When the (10-1) surface of Sc2S3 [C2/m] is calculated with DFT-r2SCAN, the γ_surf is 0.41 J/m2.